clean (100)-oriented TiN surface, reaction [C4H9S]* + Y(MeCp)3 → MeCp* + [C4H9S]Y(MeCp)2 (Y(MeCp)3 = tris(methylcyclopentadienyl)yttrium) at a full inhibitor layer of butanethiol (bound by BuSH → C4H9S* + ½ H2; 5.6 per nm²), less one molecule per cell,, 10 Pa gas pressure, 1.78 nm² cell; transition-state theory on rev-vdW-DF2//r²SCAN+rVV10 (remark: not checked against measurements; from a constrained structure, not a true saddle; its electronic state is in doubt; the reference layer relaxed to a lower form; with estimated vibrations); Arrhenius activation energy at 250 °C, relative to the adsorbed state 4.59 eV; log10 of the forward rate constant from the adsorbed state (s⁻¹) at 250 °C -32.2
clean copper (111) surface, (ethylcyclopentadienyl)(pyrrolyl)ruthenium adsorbed on a full inhibitor layer of aniline (bound by aniline → C6H6N* + ½ H2; 5.4 per nm²), slab cell with a surface area of 1.48 nm²; r²SCAN+rVV10; closest approach of the molecule's H to any inhibitor C atom 2.65 Å; vertical distance of the precursor's Ru above the undisturbed layer's highest heavy atom 4.0 Å; q_Bader of the adsorbed molecule 0.00 e
clean, unfunctionalized surface of amorphous HfO2, reaction Hf(OtBu)4 → Hf(OtBu)3* + OtBu* (Hf(OtBu)4 = tetrakis(tert-butoxo)hafnium), 10 Pa gas pressure, 1.19 nm² cell; transition-state theory on HSE06-D3(BJ)//r²SCAN+rVV10 (remark: r2SCAN+rVV10 missed its lab check on sticking probabilities; crowded by its periodic images; one patch of a glass that a learned potential made; the product can fall back, so it assumes a further step that takes 1 s); log10 of the net rate per site in s⁻¹ at 150 °C, ignoring competing reactions 1.6; log10 of the net rate per site in s⁻¹ at 250 °C, ignoring competing reactions 1.4; log10 of the net rate per site in s⁻¹ at 350 °C, ignoring competing reactions 1.3; log10 of the net rate per site in s⁻¹ at 450 °C, ignoring competing reactions 1.3
a-Si3N4 with 4.3 NH2/nm² and 4.3 NH/nm², reaction [C8H17O3P]H* + HfCl4 → [C8H17O3P]HfCl3* + HCl at a full inhibitor layer of octylphosphonic acid (bound by OctPO3H2 + NH2* → PC8H18O3* + NH3; 4.3 per nm²), 10 Pa gas pressure, 1.16 nm² cell; transition-state theory on ωB97M-V//r²SCAN+rVV10 (remark: not checked against measurements; a chelated product may be lower; from a constrained structure, not a true saddle; its edge-sharing tetrahedra may be unusually reactive; one patch of a glass that a learned potential made; the slab has a lower form; the top may be a constrained point on the way into the layer; with estimated vibrations); log10 of the net rate per site in s⁻¹ at 150 °C, ignoring competing reactions -10.1; log10 of the net rate per site in s⁻¹ at 250 °C, ignoring competing reactions -8.4; log10 of the net rate per site in s⁻¹ at 350 °C, ignoring competing reactions -7.3
clean ruthenium (0001) surface, reaction Ru(tmm)(CO)3 → C7H5O3Ru* + H* (by C-H scission; Ru(tmm)(CO)3 = tricarbonyl(trimethylenemethane)ruthenium) at a full inhibitor layer of phenol (bound by phenol → C6H5O* + ½ H2; 2.5 per nm²), slab cell with a surface area of 1.57 nm²; r²SCAN+rVV10 (remark: not checked against measurements); ETS relative to the separated reactants 1.52 eV; Ea from the adsorbed state 2.15 eV; change in transition-state energy due to the inhibitor (inhibited − uninhibited, most favorable site on each) 5.15 eV; reaction energy from the separated reactants to the adsorbed products 0.90 eV
clean cobalt (0001) surface, reaction [C2H5O]* + MoCl5 → Cl* + [C2H5O]MoCl4* at a full inhibitor layer of ethanol (bound by EtOH → C2H5O* + ½ H2; 5.4 per nm²), 10 Pa gas pressure, 1.47 nm² cell; transition-state theory on rev-vdW-DF2//r²SCAN+rVV10 (remark: not checked against measurements; from a constrained structure, not a true saddle; its electronic state is in doubt; the adsorbed precursor is ionized, so this holds only at about one per cell; the product can fall back, so it assumes a further step that takes 1 s; the rate leaves out the wait in a deeper state, so may be far too fast; the separated products may be too high; the top may be a constrained point on the way into the layer; with estimated vibrations); log10 of the net rate per site in s⁻¹ at 250 °C, ignoring competing reactions -4.7; log10 of the net rate per site in s⁻¹ at 400 °C, ignoring competing reactions -6.4; log10 of the net rate per site in s⁻¹ at 550 °C, ignoring competing reactions -7.8
model SiOCH: methylated a-SiO2, 2.8 Si-CH3 nm⁻², 1.4 OH nm⁻², HCl adsorbed on a full inhibitor layer of acetic acid (bound by AcOH + OH* → C2H3O2* + H2O; 0.7 per nm²), slab cell with a surface area of 1.45 nm²; ωB97M-V//r²SCAN+rVV10 (remark: r2SCAN+rVV10 missed its lab check on layers' densities and losses; one patch of a glass that a learned potential made; the slab may have a lower form); energy change on adsorption of the intact molecule (negative if bound) -0.36 eV
Cu2O(100) with a bridging OH density of 5.6 nm⁻², as a model of the native oxide on Cu, reaction O-H* + HfCl4 → O-HfCl3* + HCl at a full inhibitor layer of 3-hexyne (bound by hexyne + H* → C6H11*; 2.8 per nm²), slab cell with a surface area of 1.43 nm²; r²SCAN+rVV10 (remark: an unconfirmed saddle); Bader charge on the reacting O atom in the transition state -1.22 e; Bader charge on the reacting H atom in the transition state 0.46 e; Bader charge on the reacting Hf atom in the transition state 2.55 e; Bader charge on the reacting Cl atom in the transition state -0.50 e
bare WC(0001), ending in W, reaction Ru(dmbd)(CO)3 → C9H9O3Ru* + H* (by C-H scission; Ru(dmbd)(CO)3 = tricarbonyl(2,3-dimethylbutadiene)ruthenium), 0.88 nm² cell; optB88-vdW//r²SCAN+rVV10 (remark: not checked against measurements); reaction energy with the products still adsorbed and the surface annealed, referenced to the separated reactants -5.73 eV
Si0.5Ge0.5(100)-(2×1), with one Cl on each dimer atom, reaction SiCl4 → SiCl3* + Cl* (opening one of the surface's Si-Ge bonds), 1.22 nm² cell, gas at 10 Pa; transition-state theory on rev-vdW-DF2//r²SCAN+rVV10 (remark: this method missed its lab check on sticking probabilities; one random arrangement of the alloy; the product can fall back, so it assumes a further step that takes 1 s); log10 of the net rate per site in s⁻¹ at 150 °C, ignoring competing reactions -30.9; log10 of the net rate per site in s⁻¹ at 250 °C, ignoring competing reactions -26.0; log10 of the net rate per site in s⁻¹ at 350 °C, ignoring competing reactions -23.8; log10 of the net rate per site in s⁻¹ at 450 °C, ignoring competing reactions -22.3
Si(100)(2×1) saturated with one OH/H pair per dimer (all OH on one side of the row), MoCl5 adsorbed on a full inhibitor layer of (dimethylamino)trimethylsilane (bound by SiMe3(NMe2) + H* → SiC3H9* + C2H7N; 3.4 per nm²), slab cell with a surface area of 1.18 nm²; transition-state theory on HSE06-D3(BJ)//r²SCAN+rVV10 (remark: not checked against measurements; its electronic state is in doubt; with estimated vibrations); Arrhenius desorption activation energy of the intact molecule at 400 °C 0.48 eV; log10 of the molecular desorption rate constant in s⁻¹ at 250 °C 11.9; log10 of the molecular desorption rate constant in s⁻¹ at 400 °C 13.0
bare Pt(111), reaction MoO2(acac)2 → C10H13MoO6* + H* (by C-H scission; MoO2(acac)2 = bis(acetylacetonato)dioxomolybdenum), 1.67 nm² cell; RPBE//r²SCAN+rVV10 (remark: not checked against measurements; its electronic state is in doubt); reaction energy from the separated reactants to the adsorbed products 0.98 eV
clean rhodium (111) surface, reaction [C4H9S]* + MoCl5 → Cl* + [C4H9S]MoCl4 at a full inhibitor layer of butanethiol (bound by BuSH → C4H9S* + ½ H2; 7.0 per nm²), 10 Pa gas pressure, 0.99 nm² cell; transition-state theory on optB88-vdW//r²SCAN+rVV10 (remark: not checked against measurements; a surface atom is drawn up, over an unknown barrier; an inhibitor lifts off the surface, over an unknown barrier; from a constrained structure, not a true saddle; its electronic state is in doubt; r2SCAN+rVV10's magnetism here may be an artefact; the adsorbed precursor is ionized, so this holds only at about one per cell; the final products' energy is unknown; with estimated vibrations); log10 of the net rate per site in s⁻¹ at 250 °C, ignoring competing reactions -27.2; log10 of the net rate per site in s⁻¹ at 400 °C, ignoring competing reactions -21.5; log10 of the net rate per site in s⁻¹ at 550 °C, ignoring competing reactions -17.8
amorphous MoO3, OH coverage 4.1 nm⁻² (native MoOx model), reaction O-H* + Ru(EtCp)2 → O-Ru(EtCp)* + EtCpH (Ru(EtCp)2 = bis(ethylcyclopentadienyl)ruthenium) at a full inhibitor layer of aniline (bound by aniline + OH* → C6H6N* + H2O; 2.7 per nm²), slab cell with a surface area of 1.46 nm²; optB88-vdW//r²SCAN+rVV10 (remark: not checked against measurements; a surface atom is drawn up, over an unknown barrier; one patch of a glass that a learned potential made); reaction energy from the separated reactants to the adsorbed products 0.27 eV; reaction energy from the separated reactants to the separated products 1.29 eV
clean (110)-oriented NiAl surface, reaction Hf(NEtMe)4 → Hf(NEtMe)3* + NEtMe* (Hf(NEtMe)4 = tetrakis(ethylmethylamido)hafnium), 10 Pa gas pressure, 0.92 nm² cell; transition-state theory on r²SCAN+rVV10 (remark: this method missed its lab check on sticking probabilities; crowded by its periodic images; the product can fall back, so it assumes a further step that takes 1 s); log10 of the net rate per site in s⁻¹ at 150 °C, ignoring competing reactions -2.7; log10 of the net rate per site in s⁻¹ at 250 °C, ignoring competing reactions -2.1; log10 of the net rate per site in s⁻¹ at 350 °C, ignoring competing reactions -4.1; log10 of the net rate per site in s⁻¹ at 450 °C, ignoring competing reactions -6.1
wurtzite CoO(0001) with 5.7 bridging OH per nm² (a model of cobalt's native oxide), reaction [C2H3O2]* + MoCl5 → Cl* + [C2H3O2]MoCl4* at a full inhibitor layer of acetic acid (bound by AcOH + OH* → C2H3O2* + H2O; 5.7 per nm²), 1.40 nm² cell, gas at 10 Pa; transition-state theory on optB88-vdW//r²SCAN+rVV10 (remark: not checked against measurements; from a constrained structure, not a true saddle; its electronic state is in doubt; the adsorbed precursor is ionized, so this holds only at about one per cell; the top may be a constrained point on the way into the layer; this method nearly closes the oxide's gap; with estimated vibrations); Arrhenius activation energy at 400 °C, relative to the adsorbed state 1.32 eV; log10 of the forward rate constant from the adsorbed state (s⁻¹) at 400 °C 2.2; log10 of the forward rate per site in s⁻¹ at 400 °C, ignoring the reverse reaction -3.0
amorphous WO3 with 4.1 OH per nm² (a model of tungsten's native oxide), reaction O-H* + Mo(NMe2)4 → O-Mo(NMe2)3* + HNMe2 (Mo(NMe2)4 = tetrakis(dimethylamido)molybdenum), 1.46 nm² cell, gas at 10 Pa; transition-state theory on rev-vdW-DF2//r²SCAN+rVV10 (remark: this method missed its lab check on sticking probabilities; a lower path may exist; one patch of a glass that a learned potential made); log10 of the net rate per site in s⁻¹ at 150 °C, ignoring competing reactions 4.2; log10 of the net rate per site in s⁻¹ at 250 °C, ignoring competing reactions 4.1; log10 of the net rate per site in s⁻¹ at 350 °C, ignoring competing reactions 4.1; log10 of the net rate per site in s⁻¹ at 450 °C, ignoring competing reactions 4.1
clean tungsten (110) surface, reaction WOCl4 → WOCl3* + Cl* at a full inhibitor layer of (dimethylamino)trimethylsilane (bound by SiMe3(NMe2) → SiC5H14N* + ½ H2; 2.0 per nm²), 10 Pa gas pressure, 1.48 nm² cell; transition-state theory on optB88-vdW//r²SCAN+rVV10 (remark: not checked against measurements; from a constrained structure, not a true saddle; may include the layer's own decomposition; other bonds change too; with estimated vibrations); log10 of the net rate per site in s⁻¹ at 250 °C, ignoring competing reactions 4.1; log10 of the net rate per site in s⁻¹ at 400 °C, ignoring competing reactions 4.0; log10 of the net rate per site in s⁻¹ at 550 °C, ignoring competing reactions 4.0
CoSi2(111) (bare, Si-Co-Si termination), reaction [C6H5N]H* + HfCl4 → [C6H5N]HfCl3* + HCl at a full inhibitor layer of aniline (bound by aniline → C6H6N* + H*; 3.6 per nm²), 10 Pa gas pressure, 1.10 nm² cell; transition-state theory on rev-vdW-DF2//r²SCAN+rVV10 (remark: not checked against measurements; from a constrained structure, not a true saddle; the true top may be higher; with estimated vibrations); Arrhenius activation energy at 250 °C, relative to the adsorbed state 1.60 eV; log10 of the forward rate constant from the adsorbed state (s⁻¹) at 250 °C -2.3; log10 of the reaction probability per surface collision at 250 °C -15.4
hydroxylated monoclinic ZrO2(-111) facet bearing 4.5 bridging OH groups per square nanometer, reaction Ru(acac)2(CO)2 → RuC12H14O6* (in which its C bonds to the surface's O; Ru(acac)2(CO)2 = bis(acetylacetonato)dicarbonylruthenium), slab cell with a surface area of 1.33 nm²; HSE06-D3(BJ)//r²SCAN+rVV10 (remark: r2SCAN+rVV10 missed its lab check on barriers; the saddle may be that of another motion); ETS relative to the separated reactants 0.35 eV
clean molybdenum (110) surface, reaction Ta(NtBu)(NMe2)3 → Ta(NtBu)(NMe2)2* + NMe2* (Ta(NtBu)(NMe2)3 = (tert-butylimido)tris(dimethylamido)tantalum) at a full inhibitor layer of (dimethylamino)trimethylsilane (bound by SiMe3(NMe2) → SiC5H14N* + ½ H2; 2.0 per nm²), slab cell with a surface area of 1.54 nm²; rev-vdW-DF2//r²SCAN+rVV10 (remark: not checked against measurements; the inhibitors move aside, over an unknown barrier); reaction energy from the separated reactants to the adsorbed products 1.36 eV
4H-SiC(0001), with one H on each top Si atom, reaction Si-H* + Ru(PhEt)(Et-chd) → Si-Ru(Et-chd)(PhEt·H)* (Ru(PhEt)(Et-chd) = (1-ethyl-1,4-cyclohexadiene)(ethylbenzene)ruthenium), 0.98 nm² cell; optB88-vdW//r²SCAN+rVV10 (remark: r2SCAN+rVV10 missed its lab check on barriers; a higher saddle may lie on the way; a lower path may exist; on the hexagonally stacked one of this polytype's two terraces); ETS relative to the separated reactants 1.50 eV
uncovered cubic TaN(100) in a distorted form, reaction Mo(PhEt)2 → C16H19Mo* + H* (by C-H scission, with the H going to the surface's N; Mo(PhEt)2 = bis(ethylbenzene)molybdenum), 10 Pa gas pressure, 1.54 nm² cell; transition-state theory on optB88-vdW//r²SCAN+rVV10 (remark: r2SCAN+rVV10 missed its lab check on sticking probabilities; a higher saddle may lie on the way; a structure isn't fully relaxed; its electronic state is in doubt; the adsorbed molecule has a nearly broken bond; the ideal slab's distortion is peculiar to this cell; with estimated vibrations); log10 of the forward rate constant from the adsorbed state (s⁻¹) at 250 °C 7.8
W(110), with half a layer of O in threefold hollows (2×1) versus amorphous Si3N4 with 4.3 NH2 and 4.3 NH per nm², initial uptake of MoF6 with no inhibitor, gas-phase precursor at a pressure of 10 Pa; transition-state theory on rev-vdW-DF2//r²SCAN+rVV10 (no better than guessing on published processes) (remark: this method missed its lab check on sticking probabilities; first steps on ideal surfaces, not a film's selectivity; one patch of a glass that a learned potential made; the limits are for a further step that takes 1 s or no time; the slab has a lower form; this approach missed its lab check on selectivity); lower bound of the common logarithm of the ratio of the uptake rate on O-covered W to that on Si3N4 at 250 °C -3.6; lower bound of the common logarithm of the ratio of the uptake rate on O-covered W to that on Si3N4 at 400 °C -5.3; lower bound of the common logarithm of the ratio of the uptake rate on O-covered W to that on Si3N4 at 550 °C -6.4; upper bound of log₁₀(rA/rB) with A = O-covered W and B = Si3N4 at 250 °C 2.2; upper bound of log₁₀(rA/rB) with A = O-covered W and B = Si3N4 at 400 °C 2.9; upper bound of log₁₀(rA/rB) with A = O-covered W and B = Si3N4 at 550 °C 3.3